First-principles data

TM run on intermetallic Pd3In in No. 221, As-for-In substitution (As_In), 1 in every 8 substituted finished: DOS within ~0.4 eV of EF = 0.738 states/eV per atom